Computed values

- InTlSe(100) surface (C2/m), d_slab = 21.6 Å: r2SCAN surface energy σ 0.21 J/m²
- In2GaP2As (Cm), (010) surface, 10.2 Å film: HSE03 (remark: doubtful: it includes the strain energy of another functional's geometry) surface energy σ 0.62 J/m²
- Fe3Si4 (C2/m), (010) surface, 7.2 Å film: HISS (remark: doubtful: it includes the strain energy of another functional's geometry) surface energy σ 1.50 J/m²
- NbTi2CN2(100) surface (I4mm), d_slab = 9.1 Å: BLYP (remark: doubtful: it includes the strain energy of another functional's geometry) surface energy σ 2.44 J/m²
- SnCaF6(001) surface (Fm-3m), d_slab = 4.2 Å: LDA (remark: doubtful: it includes the strain energy of another functional's geometry) surface energy σ 0.41 J/m²
- LuLiSTe(11-20) surface (P3m1), d_slab = 8.2 Å: r2SCAN surface energy σ 0.58 J/m²
- Pb3S2Se(010) surface (C2/c), d_slab = 12.7 Å: PET-MAD-S 1.6 (machine-learned potential) surface energy σ 0.30 J/m²
- AlGaIrCa(001) surface (C2/m), d_slab = 21.3 Å: r2SCAN surface energy σ 1.13 J/m²
- ZnLiNaSe2(010) surface (C2/m), d_slab = 6.1 Å: PBEsol surface energy σ 0.53 J/m²
- ZnPt5Sc2(100) surface (Pbam), d_slab = 5.6 Å: r2SCAN surface energy σ 1.97 J/m²
- InPd2Mg3(110) surface (P4/mmm), d_slab = 8.7 Å: vdW-DF3-opt1 (remark: doubtful: it includes the strain energy of another functional's geometry) surface energy σ 1.13 J/m²
- SnNi2Zr2(100) surface (P4_2/mnm), d_slab = 10.5 Å: SOGGA (remark: doubtful: it includes the strain energy of another functional's geometry) surface energy σ 2.17 J/m²
- Ir5Ti6(010) surface (Cmmm), d_slab = 6.3 Å: HSE06 (remark: doubtful: it includes the strain energy of another functional's geometry) surface energy σ 2.04 J/m²
- Cu5Pd(100) surface (Cmmm), d_slab = 7.3 Å: r2SCAN surface energy σ 1.74 J/m²
- PtY2Te(11-20) surface (R3m), d_slab = 8.3 Å: PET-OMAD-S (machine-learned potential) surface energy σ 0.99 J/m²
- NbNiGe (Pnma), (100) surface, 12.5 Å film: vdW-DF3-opt1 (remark: doubtful: it includes the strain energy of another functional's geometry) surface energy σ 2.89 J/m²
- CoRhLa6(11-20) surface (R-3), d_slab = 10.1 Å: BEEF-vdW (remark: doubtful: it includes the strain energy of another functional's geometry) surface energy σ 0.87 J/m²
- La6RhSn2 (P-62m), (10-10) surface, 14.7 Å film: PBEsol surface energy σ 0.95 J/m²
- Ca4Pt3Ag (R-3m), (10-10) surface, 5.7 Å film: MACE-MPA-0 (machine-learned potential) (remark: doubtful: the cells may differ in a second way, such as a distortion that only some of them made, so their differences needn't come from the stated change) surface energy σ 0.73 J/m²
- W2PtPd3 (Pmm2), (110) surface, 6.8 Å film: HSE06 (remark: doubtful: it includes the strain energy of another functional's geometry) surface energy σ 2.24 J/m²
- LaFeCN (P4/nmm), (100) surface, 9.0 Å film: WC (remark: doubtful: it includes the strain energy of another functional's geometry) surface energy σ 1.91 J/m²
- Ga2Zn2Cu7(010) surface (Imm2), d_slab = 16.2 Å: r2SCAN surface energy σ 1.33 J/m²
- Ga5PSb4(100) surface (Imm2), d_slab = 6.3 Å: PET-MAD-S 1.6 (machine-learned potential) surface energy σ 0.60 J/m²
- YNiGa (Pnma), (010) surface, 6.4 Å film: HSE06 (remark: doubtful: it includes the strain energy of another functional's geometry) surface energy σ 1.48 J/m²
- Hf2Ge (I4/mcm), (100) surface, 9.8 Å film: PBEsol surface energy σ 2.63 J/m²
- TcSr2O4(001) surface (I4/mmm), d_slab = 6.4 Å: SevenNet-l3i5 (machine-learned potential) surface energy σ 0.63 J/m²
- CoRhMnSi(110) surface (F-43m), d_slab = 8.1 Å: r2SCAN (remark: doubtful: it includes the strain energy of another functional's geometry) surface energy σ 2.06 J/m²
- SnIrHf(110) surface (F-43m), d_slab = 6.7 Å: HSE06 (remark: doubtful: it includes the strain energy of another functional's geometry) surface energy σ 1.74 J/m²
- AgRbC2(110) surface (P4/mmm), d_slab = 12.6 Å: r2SCAN surface energy σ 0.16 J/m²
- TlKI2(11-20) surface (R-3m), d_slab = 12.3 Å: r2SCAN surface energy σ 0.18 J/m²
- AlFe2(110) surface (I4_1/amd), d_slab = 5.0 Å: PBEsol surface energy σ 2.45 J/m²
- BiIn2Ti5(100) surface (I4/mmm), d_slab = 8.4 Å: PBEsol surface energy σ 1.44 J/m²